| formula | case | functional | remark | log10(θ) at adsorption-desorption equilibrium for the intact molecule, 250 °C, reactions ignored |
|---|---|---|---|---|
| model SiOCH: methylated a-SiO2, 2.8 Si-CH3 nm⁻², 1.4 OH nm⁻² | GeH4 adsorbed, lateral cell area 1.45 nm², under 10 Pa of gas | transition-state theory on HSE06-D3(BJ)//r²SCAN+rVV10 | not checked against measurements; one patch of a glass that a learned potential made; the slab may have a lower form | -6.6 |
| amorphous HfO2 with 6.7 OH per nm² | (diethylamino)trimethylsilane adsorbed, 1.19 nm² cell, gas at 10 Pa | transition-state theory on rev-vdW-DF2//r²SCAN+rVV10 | not checked against measurements; one patch of a glass that a learned potential made | -7.1 |
| amorphous Si3N4, surface groups: 4.3 NH2/nm² + 4.3 NH/nm² | (2,4-dimethylpentadienyl)(ethylcyclopentadienyl)ruthenium adsorbed, lateral cell area 1.16 nm², under 10 Pa of gas | transition-state theory on rev-vdW-DF2//r²SCAN+rVV10 | not checked against measurements; one patch of a glass that a learned potential made; the slab has a lower form | -7.0 |
| Cu (111), bare | isopropanol adsorbed, lateral cell area 0.88 nm², under 10 Pa of gas | transition-state theory on optB88-vdW//r²SCAN+rVV10 | not checked against measurements | -6.8 |
| bare TiN(100) | bis(ethylbenzene)molybdenum adsorbed on a full inhibitor layer of butanethiol (bound by BuSH → C4H9S* + ½ H2; 5.6 per nm²), 1.78 nm² cell, gas at 10 Pa | transition-state theory on r²SCAN+rVV10 | not checked against measurements; a structure isn't fully relaxed; its electronic state is in doubt; the reference layer relaxed to a lower form; with estimated vibrations | -9.7 |
| Ru (0001), bare | (cyclopentadienyl)tris(dimethylamido)hafnium adsorbed on a full inhibitor layer of 1,3-dimethylimidazol-2-ylidene (bound by IMe → C5H7N2* + ½ H2; 3.8 per nm²), lateral cell area 1.57 nm², under 10 Pa of gas | transition-state theory on rev-vdW-DF2//r²SCAN+rVV10 | not checked against measurements; with estimated vibrations | -10.4 |
| W (110), bare | (cyclopentadienyl)trimethoxohafnium adsorbed on a full inhibitor layer of acetylacetone (enol) (bound by Hacac → C5H7O2* + ½ H2; 2.7 per nm²), lateral cell area 1.48 nm², under 10 Pa of gas | transition-state theory on r²SCAN+rVV10 | not checked against measurements; with estimated vibrations | -8.9 |
| amorphous Al2O3 with 7.2 OH/nm² | bis(tert-butylimido)bis(dimethylamido)molybdenum adsorbed on a full inhibitor layer of (dimethylamino)trimethylsilane (bound by SiMe3(NMe2) + H* → SiC3H9* + C2H7N; 2.7 per nm²), less one molecule per cell,, lateral cell area 1.11 nm², under 10 Pa of gas | transition-state theory on r²SCAN+rVV10 | not checked against measurements; crowded by its periodic images; one patch of a glass that a learned potential made; the slab has a lower form; with estimated vibrations | -6.0 |
| Mo (110), bare | trimethylgallium adsorbed on a full inhibitor layer of butanethiol (bound by BuSH → C4H9S* + ½ H2; 5.9 per nm²), lateral cell area 1.54 nm², under 10 Pa of gas | transition-state theory on optB88-vdW//r²SCAN+rVV10 | not checked against measurements; with estimated vibrations | -8.0 |
| Ir (111), bare | aniline adsorbed, lateral cell area 1.02 nm², under 10 Pa of gas | transition-state theory on optB88-vdW//r²SCAN+rVV10 | not checked against measurements | 0.0 |
| amorphous TiO2 with 4.1 OH/nm² | H2 adsorbed on a full inhibitor layer of butylphosphonic acid (bound by BuPO3H2 + OH* → PC4H10O3* + H2O; 3.4 per nm²), lateral cell area 1.46 nm², under 10 Pa of gas | transition-state theory on rev-vdW-DF2//r²SCAN+rVV10 | r2SCAN+rVV10 missed its lab check on layers' densities and losses; one patch of a glass that a learned potential made | -6.8 |
| amorphous WO3 with 4.1 OH per nm² (a model of tungsten's native oxide) | MoOF4 adsorbed, 1.46 nm² cell, gas at 10 Pa | transition-state theory on ωB97M-V//r²SCAN+rVV10 | not checked against measurements; one patch of a glass that a learned potential made | -4.1 |
| hydroxylated monoclinic ZrO2 (-111) surface with a bridging OH density of 4.5 nm⁻² | bis(ethylcyclopentadienyl)ruthenium adsorbed on a full inhibitor layer of butanethiol (bound by BuSH + OH* → C4H9S* + H2O; 3.0 per nm²), less one molecule per cell,, lateral cell area 1.33 nm², under 10 Pa of gas | transition-state theory on ωB97M-V//r²SCAN+rVV10 | not checked against measurements; with estimated vibrations | -3.2 |